Calculated properties

the Mg-Al compound Mg24Al5 [I-43m] was studied in DFT (PBEsol), where its density equals 1.88 g/cm³ and its states at Fermi level equals 0.53 per eV per atom.